Calculated properties

orthorhombic OsNi5 (Cmmm, #65) by HSE06 hybrid DFT => volume 11.0 Å³/atom
tetragonal TiAl4 (I4/m, #87) by MACE-MPA-0 (machine-learned potential) => volume 15.9 Å³/atom
InB4Sb5 (Imm2) by DFT-LDA => volume 20.0 Å³/atom
tetragonal ordered InP0.25As0.75 (I-42m, #121) by PET-OMAD-S (machine-learned potential) => volume 27.5 Å³/atom
trigonal SrZnCdF6 (P312, #149) by r2SCAN meta-GGA => volume 15.4 Å³/atom
trigonal MgSc2GeO6 (P-3m1, #164), ε_biax = +1.6% in the (0001) plane by r2SCAN meta-GGA => volume 11.9 Å³/atom
rhombohedral In2Ga3NAs4 (R3m, #160), ε_biax = +3% in the (0001) plane by HSE06 hybrid DFT => volume 23.4 Å³/atom
NaYAs2O7 (C2), -1% uniaxial strain along [100] by r2SCAN meta-GGA => volume 14.3 Å³/atom